Crystal  Space group  Case  Theory  Remark  Surface energy [J/m2]
ordered Ga0.25Al0.75As0.25Sb0.75  R3m, No. 160  (11-20) facet, 6.5-Å-thick slab  r2SCAN+rVV10  doubtful: it includes the strain energy of another functional's geometry  0.77